Simulation summary

crystal; case; functional; remark; shortest bond length Ir-Ir [Å]; longest bond length Ir-Ir [Å]; bond length Ir-Cl (to the adsorbate) [Å]
bare Ir(111) slab; "surface Ir atom (bonded to 9 Ir, and to Cl of the adsorbate; 0.1 Å above the adsorbate-free surface's top heavy atom; one of 3 alike) beside intact adsorbed GeCl4, areal coverage of 0.98 per square nanometer"; r2SCAN+rVV10; "partly dissociated, with a bond stretched by over 18%; at best metastable, as a reacted form is lower"; 2.71; 2.75; 2.39